First-principles data

Task: estimate the r2SCAN+rVV10 result for a surface Hf atom (bonded to 8 O; 2.1 Å below the adsorbate-free surface's top heavy atom) beside reacted F2 (split into 2 × F (on Hf)) on hydroxylated monoclinic HfO2(-111), with 2.3 terminal OH, 2.3 bridging OH and 2.3 H2O per nm² (coverage 0.76 per nm²) (remark: other products may be lower).
Answer: min. Hf-O bond distance 2.09 angstrom and largest bond length d(Hf–O) 2.32 angstrom